| Formula | Symmetry | System | Method | ⟨dNN⟩ [Å] | Vertical distance between the film's topmost and bottommost nuclei [Å] | Minimum atomic pair distance r_min [Å] |
|---|---|---|---|---|---|---|
| tetragonal titanium ruthenium boride (Ti2RuB2) | P4/mbm | (100) slab, d_slab = 5.8 Å | DFT (r2SCAN) | 2.060 | 4.794 | 1.727 |
| CaPtGa2 | Cmcm | (001) surface, 10.4 Å film | DFT (r2SCAN) | 2.624 | 9.538 | 2.519 |
| tetragonal intermetallic Ta5Mo3 | P4/mmm | (110) slab, d_slab = 6.8 Å | DFT (r2SCAN) | 2.714 | 4.490 | 2.690 |
| HfIrSn | F-43m | (110) surface, 8.9 Å film | DFT (r2SCAN) | 2.641 | 6.909 | 2.575 |
| triclinic intermetallic AuCuSn3 | P-1 | (010) slab, d_slab = 13.8 Å | DFT-PBEsol | 2.717 | 11.85 | 2.571 |
| monoclinic intermetallic PdNi2Sn4 | C2/m | (001) slab, d_slab = 10.1 Å | DFT (r2SCAN) | 2.582 | 8.472 | 2.467 |
| hexagonal intermetallic Zr2V3Ru | P63/mmc | (10-10) slab, d_slab = 9.0 Å | DFT (r2SCAN) | 2.636 | 7.463 | 2.450 |
| rhombohedral intermetallic Ir2CoZn | R3m | (11-20) slab, d_slab = 8.1 Å | DFT-PBEsol | 2.498 | 6.906 | 2.405 |